Calculated properties

## NaBa2O6At in Fm-3m
HSE06 results
remark: doubtful
mh* (harmonic average over directions): 1.737 m₀

## Bi4S5Se in C2/m
PBEsol results
remark: doubtful
mh* (harmonic average over directions): 0.792 m₀

## orthorhombic ordered AlP0.6Sb0.4 in Imm2
r2SCAN+rVV10 results
mh* (harmonic average over directions): 0.327 m₀

## orthorhombic tin selenide in Pnma, atomically thin sheet, 2L
rev-vdW-DF2 results
mh* (harmonic average over directions): 0.177 m₀

## orthorhombic Al4MgO8Zn in Amm2
PBEsol results
mh* (harmonic average over directions): 1.959 m₀
Hill shear modulus: 98.86 GPa
Young's modulus (Voigt–Reuss–Hill average): 256.8 GPa
highest zone-center phonon frequency of the computed cell: 768.2 cm-1
mixing energy relative to MgAl2O4 and ZnAl2O4 in the Cmcm structure: -0.109 meV atom⁻¹
isotropic Poisson ratio (VRH): 0.299

## monoclinic Li4Nb4OS7 in Cm
r2SCAN results
mh* (harmonic average over directions): 0.667 m₀
mixing energy relative to LiNbO2 and LiNbS2 in the P63/mmc structure: 61.00 meV atom⁻¹

## monoclinic Bi3Cs3S3SeTe2 in Cm
HSE06 results
remark: doubtful
mh* (harmonic average over directions): 0.994 m₀

## BaScCuSe3 in P21/m
PBEsol results
mh* (harmonic average over directions): 0.569 m₀